DFT results

wolframite-type GaTaO₄, Pd at the Ta position (Pd_{Ta}), 1 in 4 | r²SCAN | unit-cell parameter a: 4.551 Å | unit-cell parameter b: 5.558 Å | c-axis length: 4.995 Å | average bond length at the dopant site (6 nearest neighbors): 1.989 Å | per-atom volume change ΔV/V0: -0.661 %
CaBi2F8 [I4/mmm], (100) surface, 8.4 Å film | WC | calculated band gap Eg: 4.47 eV
Al1 In1 N4 Y2 [#6] | HSE | calculated largest eigenvalue gap in the neighborhood of the Fermi level: 1.985 eV | calculated highest occupied to lowest unoccupied eigenvalue gap: 1.985 eV
Cd2Zn2Se3Te [C2], Bi substituting for Te, 1 in 4 | BEEF-vdW | substitutional energy: 1.98 eV
Ca3Al2P4 [C2/c], Se substituting for P (6-fold site), 1 in 16 | MACE-MPA-0 (machine-learned potential) | substitutional energy: -0.80 eV
Sb4 Se3 [#166], Te at the Se position (Te_{Se}) (site 3 of 3), 16.7% Te | MVS | density of states within about 0.4 eV of the Fermi energy: 0.088 states/eV per atom
ScAg2In [Fm-3m], neutral Ag vacancy, 64-atom cell | r2SCAN+SOC (remark: doubtful) | density of states within about 0.4 eV of the Fermi energy: 0.434 states/eV per atom
Sb1 Sr2 [#139], (100)-oriented surface, 12.4 Å film | HSE | workfunction: 2.61 eV
As2 C2 Hf1 Ta3 [#156], (112̄0)-oriented surface, 6.6 Å film | HISS | calculated band gap Eg: 0.00 eV
Ba1 H4 O3 [#26], neutral interstitial O (Oᵢ), 32-atom cell, from the pure elements | DFT-LDA (remark: doubtful: it includes the strain energy of another functional's geometry) | E_f: 0.28 eV
Al2 As3 In2 N1 [#38] | HSE | density of states within about 0.4 eV of the Fermi energy: 0.101 states/eV per atom
Ba2NF [R-3m], (10-10) surface, 10.2 Å film | PET-MAD-S 1.6 (machine-learned potential) | E_surf: 0.81 J m⁻²
Ta3WMo2 [Cmmm] | PET-OMAD-S (machine-learned potential) | K0: 224 GPa
Nb1 O4 Sb1 [#15] | HSE | average distance from Sb to its 8 nearest neighbors: 2.493 Å
Cr1 N1 [#139], Pb at the Cr position (Pb_{Cr}), 1 in 16 | GGA-PBEsol | density of states within about 0.4 eV of the Fermi energy: 0.637 states/eV per atom | spin polarisation of the electronic states near the Fermi level: 6.78 % | total magnetization of the cell: 2.654 μ_B | max. atomic spin moment ms: 2.124 μ_B
Cs1 Fr1 K1 Nb1 O4 [#82] | HSE | mass per unit volume: 4.688 g cm⁻³ | ⟨dNN⟩: 2.286 Å | unit-cell parameter a: 6.845 Å | c-axis length: 8.346 Å | average distance from K to its 4 nearest neighbors: 2.634 Å | average distance from Cs to its 4 nearest neighbors: 2.939 Å
MgIn2Po4 [I-42m] | r²SCAN | heat of formation: -0.45 eV per atom
F3 La1 [#194] | HSE | unit-cell parameter a: 4.163 Å | c-axis length: 7.348 Å | mass per unit volume: 5.900 g cm⁻³ | ⟨dNN⟩: 2.411 Å | average distance from F to its 9 nearest neighbors: 2.631 Å [measured: a = 4.148, c = 7.354 Å (tysonite, hexagonal); F3 La1 (P-3c1): density 5.93 g/cm³]
Ge3Si5 [P-4m2], neutral Si vacancy (next to 4 Si), 32-atom cell, Ge-rich | MACE-MPA-0 (machine-learned potential) | E_f: 2.70 eV
BaLa3 [P4/mmm], (110) surface, 10.5 Å film | vdW-DF-cx | density of states within about 0.2 eV of the Fermi energy: 1.725 states/eV per atom
Cu1 La1 Mg1 [#189] | EV93 | density of states within about 0.2 eV of the Fermi energy: 0.939 states/eV per atom
Sr2CuB2O6 [P21/c] | GGA-PBEsol | max. atomic spin moment ms: 0.590 μ_B
Se8 Ta1 Ti1 Zr2 [#12] | HSE06+D3(BJ) | density of states within about 0.4 eV of the Fermi energy: 0.277 states/eV per atom
Ag1 Ba1 Bi1 Sr1 [#216], (110)-oriented surface, 5.7 Å film | HSE | electron affinity: 2.51 eV